Computed values

formula  space group  functional  mean Bader basin volume (C) [Å³]  mean Bader basin volume (H) [Å³]  mean Bader basin volume (O) [Å³]  mean Bader basin volume (Cl) [Å³]
C15H15ClO6  P2_1, #4  r2SCAN+rVV10  8.5  6.3  16.0  29.3